Calculated properties

crystal; space group; method; remark; result
cubic ZrN(100)/cubic LuMg(100) interface; -; r²SCAN+rVV10; -; "work of separation per unit area 2.18 J m-2; smallest cross-interface atomic separation 2.31 Å; contact potential difference Φ(film) − Φ(substrate) -1.09 eV"
tetragonal LiOH(001)/monoclinic TaON(100); -; r²SCAN+rVV10 with HSE06 band edges; -; "valence band discontinuity ΔEv (positive if higher in the film) 1.42 eV; conduction band discontinuity ΔEc (positive if higher in the film) 4.53 eV"
Bi1 Hf2 In1 O8; P2; r²SCAN; -; formation energy from the elements -2.5 eV per atom
O6 Te1 W1; R-3; r²SCAN+rVV10; -; net magnetization 0.0 μB per atom
I41/amd LuVO4(100) on I41/amd ThSiO4(100); -; r²SCAN+rVV10; -; "work of separation per unit area 1.95 J m-2; smallest cross-interface atomic separation 2.21 Å; interface dipole potential 0.353 eV"
cubic SiGe(110)/cubic FeS2(100); -; r²SCAN+rVV10 with HSE06 band edges; -; "valence band discontinuity ΔEv (positive if higher in the film) 1.60 eV; conduction band discontinuity ΔEc (positive if higher in the film) 0.365 eV"
cubic InP(110)/monoclinic Ba3As14(010), coincidence cell 2; -; r²SCAN+rVV10 with HSE06 band edges; -; "valence band discontinuity ΔEv (positive if higher in the film) 0.488 eV; conduction band discontinuity ΔEc (positive if higher in the film) 0.111 eV"
Re(0001)/TaN-terminated ε-TaN-structured TaN(0001); -; r²SCAN+rVV10; -; "interface separation energy 3.50 J m-2; work of adhesion (lesser of the work of separation and twice the metal surface energy) 3.50 J m-2; equilibrium wetting angle θeq 84.7 degrees; interfacial separation 1.93 Å"
Fm-3m SrO(100) on I41/a CaZnF4(001); -; r²SCAN+rVV10 with HSE06 band edges; -; "valence band discontinuity ΔEv (positive if higher in the film) 3.00 eV; conduction band discontinuity ΔEc (positive if higher in the film) -0.0502 eV"
RaNdFe2O5; P4/mmm; r²SCAN; -; "in-plane strain for the best match to the Fe(001) substrate without symmetry breaking 1.8 %; MCIA on the iron (001) substrate for mismatch up to 2% 16 Å²; misfit strain for the best simple symmetry-preserving match to Fe(001) 1.8 %; epitaxial strain on Fe(001) (best simple match) 1.8 %"
orthorhombic Ga(111) contact to tetragonal ZrO2(100); -; r²SCAN+rVV10 with HSE06 band edges; this method failed a lab check: a barrier's change between two metals on one substrate; "Ec − EF at the interface 1.43 eV; EF − Ev at the interface 4.26 eV"
BaW deposited on a-Al2O3; -; r²SCAN; a learned potential made the glass; "Φm of the separated electrode 2.28 eV; unrelaxed work of adhesion 2.16 J m-2"